Computed values

Formula, Symmetry, Theory, Result
Hf2TaW6, #12, r2SCAN meta-GGA, formation energy 0.0 eV per atom
Th2NAsO, #8, DFT (PBEsol), volume 19 Å³ per atom